An In atom (bonded to 5 O at 2.06 to 2.32 Å) in low-density amorphous InGaZnO$_{4}$ (4.75 g/cm³) (non-defective cell, melt-quench realization 3) was studied in r2SCAN with semicore states (remark: such values missed their lab check, which had only other elements; a learned potential made the glass; the sign means little, as η is near 1), where its ¹¹⁵In NMR quadrupolar coupling parameter C_Q equals 225 MHz.